Simulation summary

trigonal MgCuSi (P31m, #157)
functional: r²SCAN
length of lattice vector a: 6.245 Å
cell parameter along the c axis: 4.016 Å

cubic LaScAgGa(110) slab (F-43m, #216), film 10.1 angstroms in thickness
functional: GGA-PBEsol
electron work function: 3.14 eV

orthorhombic ordered Cs₂CaCl₂I₀.₅Br₁.₅ (Amm2, #38)
functional: r²SCAN
mean atomic volume: 38.8 Å3/atom

tetragonal RhPd₂Cu₅ (I4/mmm, #139)
functional: HSE06
calculated band gap: 0.00 eV